First-principles data

## Ti5In3 (P63/mcm)
DFT (r2SCAN) results
volume: 19.2 Å3/atom

## Ge₃Ni₅Pt₃Si₅ (Cm, no. 8), pressure: 9 GPa
DFT (r2SCAN) results
volume: 13.0 Å3/atom

## CdI₃Na (R3̄, no. 148), (0001) plane strained biaxially by +2%
DFT (r2SCAN) results
volume: 37.4 Å3/atom

## CSe2 (P42/mnm), at 4.5 GPa
r²SCAN+rVV10 results
volume: 22.5 Å3/atom

## P₄Sc₅Se (R3̄m, no. 166)
DFT (PBEsol) results
volume: 18.4 Å3/atom

## CrFe₃Te₄ (P4̄3m, no. 215)
DFT (r2SCAN) results
remark: doubtful
volume: 25.7 Å3/atom

## CoPtNi5 (R3m)
DFT (r2SCAN) results
volume: 11.5 Å3/atom

## CSbV₂ (P6₃/mmc, no. 194), (0001) plane strained biaxially by +3%
hybrid DFT (HSE06) results
volume: 13.8 Å3/atom